Calculated properties

Task: estimate the r2SCAN meta-GGA result for HfTaMo2 [P4/mmm].
Answer: quadrupole coupling size (Ta) 145 MHz, highest NQR line (Ta) 31.1 MHz, field gradient Vzz (Mo) 0.68 ×10²¹ V/m², field gradient's asymmetry (Mo) 0.00, quadrupole coupling size (Mo) 0.363 MHz and highest NQR line (Mo) 0.109 MHz

Q: What does r2SCAN meta-GGA give for cesium zinc oxide (Cs$_2$Zn$_3$O$_4$) [Ibam, #72]?
A: The quadrupole coupling size (O) is 2.09 MHz and the highest NQR line (O) is 0.617 MHz.

Q: What does r2SCAN+rVV10 give for C$_8$H$_{16}$Cl$_2$N$_2$OPtS [P$\bar{1}$, #2]?
A: The quadrupole coupling size (S) is 13.3 MHz and the highest NQR line (S) is 7.05 MHz.

Q: What does r2SCAN meta-GGA give for scandium zinc germanide (ScZnGe) [Pnma, #62]?
A: The quadrupole coupling size (Zn) is 7.12 MHz, the highest NQR line (Zn) is 2.12 MHz, the field gradient Vzz (Ge) is 8.17 ×10²¹ V/m², the field gradient's asymmetry (Ge) is 0.24, the quadrupole coupling size (Ge) is 38.7 MHz and the highest NQR line (Ge) is 6.42 MHz.

Task: estimate the r2SCAN+rVV10 result for barium scandium zirconium sulfide (Ba$_2$ScZrS$_6$) [P2$_1$/c, #14].
Answer: quadrupole coupling size (Sc) 0.442 MHz, highest NQR line (Sc) 0.091 MHz, field gradient Vzz (Zr) -0.23 ×10²¹ V/m², field gradient's asymmetry (Zr) 0.29, quadrupole coupling size (Zr) 0.985 MHz and highest NQR line (Zr) 0.291 MHz

Task: estimate the r2SCAN meta-GGA result for intermetallic Pd$_3$CuZn$_2$ [P4/mmm, #123].
Answer: quadrupole coupling size (Zn) 2.58 MHz and highest NQR line (Zn) 0.774 MHz

Task: estimate the r2SCAN+rVV10 result for barium yttrium indium sulfide (Ba$_3$YInS$_6$) [R$\bar{3}$c, #167].
Answer: quadrupole coupling size (S) 7.61 MHz and highest NQR line (S) 3.84 MHz

Task: estimate the r2SCAN meta-GGA result for intermetallic Mg$_2$RuGa$_3$ [P6$_3$/mmc, #194].
Answer: quadrupole coupling size (Ru) 25.5 MHz, highest NQR line (Ru) 7.66 MHz, field gradient Vzz (Ga) -9.88 ×10²¹ V/m², field gradient's asymmetry (Ga) 0.71, quadrupole coupling size (Ga) 40.9 MHz and highest NQR line (Ga) 22.1 MHz

Q: What does r2SCAN+rVV10 give for Tl2SrGeI6 [R3]?
A: The quadrupole coupling size (Ge) is 0.299 MHz and the highest NQR line (Ge) is 0.050 MHz.

Task: estimate the r2SCAN+U+rVV10 result for sodium yttrium cobalt chloride (NaYCoCl$_6$) [P$\bar{3}$1c, #163].
Answer: quadrupole coupling size (Cl) 13.0 MHz and highest NQR line (Cl) 7.02 MHz

Q: What does r2SCAN meta-GGA give for LaFeCoB2 [I-4m2]?
A: The quadrupole coupling size (B) is 1.10 MHz and the highest NQR line (B) is 0.556 MHz.

Task: estimate the r2SCAN meta-GGA result for copper magnesium indium sulfide (CuMg$_2$InS$_4$) [I$\bar{4}$2m, #121].
Answer: quadrupole coupling size (Mg) 0.426 MHz, highest NQR line (Mg) 0.128 MHz, field gradient Vzz (In) 0.75 ×10²¹ V/m², field gradient's asymmetry (In) 0.00, quadrupole coupling size (In) 14.1 MHz and highest NQR line (In) 2.35 MHz

Q: What does r2SCAN+rVV10 give for Ba2MgZnSb4 [I-4m2]?
A: The quadrupole coupling size (Mg) is 1.81 MHz, the highest NQR line (Mg) is 0.543 MHz and the field gradient Vzz (Zn) is -0.01 ×10²¹ V/m².

Q: What does r2SCAN+U give for CuMgGe$_2$O$_6$ [C2/c, #15]?
A: The quadrupole coupling size (Mg) is 13.3 MHz, the highest NQR line (Mg) is 3.99 MHz, the field gradient Vzz (Ge) is -10.0 ×10²¹ V/m², the field gradient's asymmetry (Ge) is 0.53, the quadrupole coupling size (Ge) is 47.5 MHz and the highest NQR line (Ge) is 7.73 MHz.

Q: What does r2SCAN meta-GGA give for bismuth scandate (BiScO$_3$) [R3m, #160]?
A: The quadrupole coupling size (Sc) is 12.3 MHz, the highest NQR line (Sc) is 2.64 MHz, the field gradient Vzz (O) is 5.81 ×10²¹ V/m², the field gradient's asymmetry (O) is 0.10, the quadrupole coupling size (O) is 3.59 MHz and the highest NQR line (O) is 1.08 MHz.

Task: estimate the r2SCAN meta-GGA result for Mg3Ni2Sn [Fd-3m].
Answer: quadrupole coupling size (Ni) 8.25 MHz, highest NQR line (Ni) 4.13 MHz, field gradient Vzz (Sn) -14.3 ×10²¹ V/m² and field gradient's asymmetry (Sn) 0.00

Task: estimate the r2SCAN meta-GGA result for niobium oxynitride (NbON) [P2$_1$/m, #11].
Answer: quadrupole coupling size (O) 1.12 MHz, highest NQR line (O) 0.332 MHz, field gradient Vzz (N) -1.37 ×10²¹ V/m², field gradient's asymmetry (N) 0.13, quadrupole coupling size (N) 0.679 MHz and highest NQR line (N) 0.531 MHz

Q: What does r2SCAN meta-GGA give for intermetallic Ca$_2$LaGa$_4$ [Immm, #71]?
A: The quadrupole coupling size (La) is 19.2 MHz and the highest NQR line (La) is 4.09 MHz.

Task: estimate the r2SCAN meta-GGA result for intermetallic NbVAl$_2$ [P4/mmm, #123].
Answer: quadrupole coupling size (V) 3.39 MHz, highest NQR line (V) 0.726 MHz, field gradient Vzz (Al) -2.40 ×10²¹ V/m², field gradient's asymmetry (Al) 0.31, quadrupole coupling size (Al) 8.51 MHz and highest NQR line (Al) 2.51 MHz

Q: What does r2SCAN meta-GGA give for copper niobium sulfide (CuNbS$_3$) [Cmcm, #63]?
A: The quadrupole coupling size (Nb) is 20.9 MHz and the highest NQR line (Nb) is 3.36 MHz.

Task: estimate the r2SCAN+rVV10 result for CsKLi4Sb2 [Pmm2].
Answer: quadrupole coupling size (K) 1.33 MHz and highest NQR line (K) 0.682 MHz

Q: What does r2SCAN meta-GGA give for intermetallic ZrCoAl [P$\bar{6}$2m, #189]?
A: The quadrupole coupling size (Al) is 3.33 MHz and the highest NQR line (Al) is 0.977 MHz.

Task: estimate the r2SCAN meta-GGA result for intermetallic LaMgAg [P$\bar{6}$2m, #189].
Answer: quadrupole coupling size (Mg) 0.966 MHz and highest NQR line (Mg) 0.276 MHz

Task: estimate the r2SCAN meta-GGA result for intermetallic La$_3$Sc$_2$Sn$_3$ [P6$_3$/mcm, #193].
Answer: quadrupole coupling size (Sc) 1.94 MHz, highest NQR line (Sc) 0.416 MHz, field gradient Vzz (Sn) -9.98 ×10²¹ V/m² and field gradient's asymmetry (Sn) 0.65

Q: What does r2SCAN+rVV10 give for C26H36CoN2O14 [P-1]?
A: The quadrupole coupling size (Co) is 114 MHz and the highest NQR line (Co) is 23.9 MHz.

Task: estimate the r2SCAN meta-GGA result for intermetallic TiV$_2$Al$_2$ [P4/mbm, #127].
Answer: quadrupole coupling size (V) 5.00 MHz, highest NQR line (V) 1.07 MHz, field gradient Vzz (Al) 1.51 ×10²¹ V/m², field gradient's asymmetry (Al) 0.26, quadrupole coupling size (Al) 5.34 MHz and highest NQR line (Al) 1.58 MHz

Q: What does r2SCAN+rVV10 give for HfCl3 [P63/mcm]?
A: The quadrupole coupling size (Cl) is 9.69 MHz and the highest NQR line (Cl) is 4.99 MHz.

Q: What does r2SCAN+rVV10 give for Rb4IrSbCl12 [P4/mmm]?
A: The quadrupole coupling size (Sb) is 12.0 MHz and the highest NQR line (Sb) is 3.61 MHz.

Q: What does r2SCAN+rVV10 give for C$_6$H$_{34}$B$_{20}$N$_2$O$_2$ [P$\bar{1}$, #2]?
A: The quadrupole coupling size (N) is 0.670 MHz and the highest NQR line (N) is 0.637 MHz.

Q: What does r2SCAN+U give for ordered Hg$_{0.5}$Zn$_{0.5}$NiF$_4$ [Cmmm, #65]?
A: The quadrupole coupling size (Ni) is 10.7 MHz and the highest NQR line (Ni) is 5.35 MHz.

Task: estimate the r2SCAN meta-GGA result for intermetallic Sc$_2$MgAl$_9$ [P4/mmm, #123].
Answer: quadrupole coupling size (Mg) 2.10 MHz and highest NQR line (Mg) 0.629 MHz

Q: What does r2SCAN meta-GGA give for intermetallic La$_{14}$ScIn [P4/mmm, #123]?
A: The quadrupole coupling size (In) is 28.6 MHz and the highest NQR line (In) is 4.77 MHz.